Computed values

Compound & Space group & Method & Remark & net magnetic moment μ [Bohr magnetons per atom] \\
\hline
WO2F2 & Cmcm & r2SCAN+rVV10 & - & 0.00 \\
K$_2$Br & P6$_3$/mmc & r2SCAN+rVV10 & - & 0.00 \\
PbIF & P4/nmm & r2SCAN+rVV10 & - & 0.00 \\
Cs$_2$LiAlCl$_6$ & Fm$\bar{3}$m & r2SCAN meta-GGA & - & 0.00 \\
Er$_5$Pd$_2$Au & Cmcm & r2SCAN meta-GGA & 4f moments left out & 0.00 \\
CuAlBr4 & P-42c & r2SCAN+rVV10 & - & 0.00 \\
MgTa$_2$O$_6$ & P312 & HSE06 hybrid DFT & - & 0.00 \\
TlCO3 & Cmcm, #63 & r2SCAN meta-GGA & - & 0.00 \\
TiO(NO3)2 & Cmc21 & r2SCAN+U+rVV10 & - & 0.00 \\
Zr7N8 & Fmm2 & r2SCAN meta-GGA & - & 0.00 \\
Ag8Mn7PoF48 & P1 & r2SCAN+U & - & 0.00 \\
Sr3Zn4As2O4 & I4/mmm & HSE06 hybrid DFT & - & 0.00 \\
KB3C2N2 & P-6 & r2SCAN+rVV10 & - & 0.00 \\
La$_4$IrIn$_6$Ga$_6$ & Im$\bar{3}$m & r2SCAN meta-GGA & - & 0.00 \\
Ba$_2$Ag$_3$C$_8$ & R$\bar{3}$m & r2SCAN+rVV10 & - & 0.00 \\
CaSnF$_6$ & R$\bar{3}$ & r2SCAN meta-GGA & - & 0.00 \\
NiTi(BO3)2 & R-3 & r2SCAN+U & - & 0.00 \\
Si$_2$As$_4$Se & Pnma & HSE06+D3 & - & 0.00 \\
TaWMo & I4mm & r2SCAN meta-GGA & - & 0.00 \\
KNb$_2$O$_5$ & C2/m & r2SCAN meta-GGA & - & 0.00 \\
Ca20Si8O33(CO3)3 & P1 & r2SCAN meta-GGA & - & 0.00 \\
Ti$_{17}$Ta$_3$PtAu$_{11}$C$_{16}$ & Cm & r2SCAN meta-GGA & - & 0.00 \\
Ba4AgMo5O20 & P-1 & r2SCAN+U & the magnetic order is undecided & 0.03 \\
In$_{18}$WN$_{20}$ & P2$_1$/m & r2SCAN meta-GGA & - & 0.00 \\